We ran PET-OMat-S (machine-learned potential) on ZnSnBi$_{2}$ [I$\bar{4}$2d] and found that its volume is 36.3 Å³/atom. We ran HSE12s on MnZnGe [I4/mmm] and found that its computed bandgap is 0.00 eV.